Calculated properties

Formula & Symmetry & Case & Theory & Result & measured \\
\hline
LaCu4Ni & Cmmm & - & optB86b-vdW & N(E) within ~0.4 eV of E$_{F}$ 0.546 states/eV per atom; ΔH$_{mix}$ relative to LaNi$_{5}$ (P6/mmm) and LaCu$_{5}$ (P6/mmm) -19.21 meV atom⁻¹ & - \\
Ga$_{2}$Ge$_{2}$O$_{7}$ (001) surface & C2/c, monoclinic & d$_{slab}$ = 4.6 Å & DFT-PBE & CBM depth below vacuum 4.19 eV & - \\
KAuO$_{2}$ & P2$_{1}$/c, monoclinic & - & DFT-r2SCAN & computed band gap E$_{g}$ 1.25 eV & - \\
rhombohedral LiNbO$_{3}$ (11$\bar{2}$0) surface & R3c, rhombohedral & d$_{slab}$ = 7.7 Å & DFT-PBEsol & CBM depth below vacuum 4.30 eV & LiNbO3 (R3c): electron affinity = 1.5 eV \\